DFT results

rev-vdW-DF2//r2SCAN+rVV10 gives the reaction Ga* + F* + HCOOH(g) → Ga(HCOO)* + HF(g) at a top Ga atom (originally bonded to 5 F) on fivefold-coordinated site on GaF3(01-12) (2.01 nm² slab cell) (remark: not checked against measurements) a reaction energy of the ligand's uptake of -0.96 eV. B3LYP-D4/C-PCM predicts that the second transition state in the aqueous cleavage of the Ti-N bond of Ti(NH2)3-NHTi(NH2)3 (a cluster model of a nitrogen-rich nitride of Ti) by H2O2 (keeping its O-O bond) (3 further explicit waters, etchant at 1 mol/L, a path on which the metal first binds the new group; at this point: H transfer) has a Ti-N distance (bond to the leaving group) of 2.153 Å and a magnitude of the imaginary frequency of 761 cm-1. transition-state theory on HSE06-D3(BJ)//r2SCAN+rVV10 gives the reaction [C6H6N]* + Ru(tmm)(CO)3 → [C6H6N]Ru(tmm)(CO)2* + CO (Ru(tmm)(CO)3 = tricarbonyl(trimethylenemethane)ruthenium) at a full inhibitor layer of aniline (bound by aniline + OH* → C6H6N* + H2O; 2.7 per nm²), less one molecule per cell, on a-TiO2 slab with 4.1 surface OH per nm² (cell footprint 1.46 nm², gas pressure set to 10 Pa) (remark: not checked against measurements; from a constrained structure, not a true saddle; one patch of a glass that a learned potential made; with estimated vibrations) a log10 of the net rate per site in s⁻¹, ignoring competing reactions (150 °C) of -16.4, a log10 of the net rate per site in s⁻¹, ignoring competing reactions (250 °C) of -13.4 and a log10 of the net rate per site in s⁻¹, ignoring competing reactions (350 °C) of -11.4. PBEsol on HSE06 geometries gives an oxygen interstitial (O_i) in cubic In2O3 (charge -1, spin 1/2, about C1 symmetry, nucleus: In with 6 O at 2.14 to 2.23 Å, 3.64 Å from the atom with the most spin) (remark: this charge is never the stable one) a quadrupole coupling eQVzz/h of ¹¹⁵In of 144 MHz and a net spin on the atom (in its Voronoi cell) of 0.001 electrons.